DFT results

Formula	Space group	Functional	Remark	Optical extinction coefficient at a wavelength of 589 nm
PbS	Cmcm	HSE06	doubtful	0.247
trigonal C1 Sc2	P-3m1, #164	GGA-PBEsol	doubtful: two programs disagree under PBEsol	1.812